Calculations on orthorhombic CaNiAl2 intermetallic in Cmcm with r2SCAN meta-GGA yield a reflectivity at 450 nm of 49 %, a reflectivity at 550 nm of 44 %, a reflectivity at 633 nm of 49 % and a reflectivity at 650 nm of 50 %.
With r²SCAN+U, we obtain for triclinic aluminum tungsten oxide (AlW3O8) in P-1 a NN Al–O separation of 1.86 Å and a NN W–O separation of 1.88 Å.